Computed values

diamond cubic Si, complex of S on a lattice site and Cl in an interstitial position, charge +1, atom: Cl with 1 Si at 2.05 Å and 1 S at 2.63 Å, part of the defect | PBEsol ΔSCF on r²SCAN geometries (remark: such values missed their lab check, which had only other elements; one k-point can split like atoms by about 0.3 eV) | core-level Cl 2p binding-energy shift (relative to interstitial Cl at charge +1) -1.12 eV
monoclinic ZrO2 (P21/c), Cl on O's site next to interstitial O, charge -1, on the O site with 3 Zr at 2.05 to 2.16 Å, atom: Cl with 4 Zr at 2.47 to 2.84 Å and 10 O at 2.53 to 3.05 Å, part of the defect | r²SCAN ΔSCF (remark: such values missed their lab check, which had only other elements) | core-level Cl 2p binding-energy shift (relative to Cl on O's site at charge +1) -0.64 eV | initial-state part of the Cl 2p shift (relative to Cl on O's site at charge +1) -0.54 eV | final-state (screening) part of the Cl 2p shift (relative to Cl on O's site at charge +1) -0.10 eV
4H-SiC, complex of Cl on the C site and F in an interstitial position, 4H polytype, charge +2, on the C site with 4 Si at 1.89 Å, atom: Cl with 4 Si at 2.13 to 2.51 Å and 1 F at 2.25 Å, part of the defect | HSE06 ΔSCF on r²SCAN geometries (remark: such values missed their lab check, which had only other elements) | core-level Cl 2p binding-energy shift (relative to Cl on C's site at charge +3) -1.18 eV
cuprite (Cu₂O), complex of Cl on the O site and a vacancy on the O sublattice, charge +1, atom: Cl with 4 Cu at 2.14 to 2.28 Å, part of the defect | HSE06 ΔSCF on r²SCAN geometries (remark: such values missed their lab check, which had only other elements) | core-level Cl 2p binding-energy shift (relative to Cl on O's site at charge +1) -0.37 eV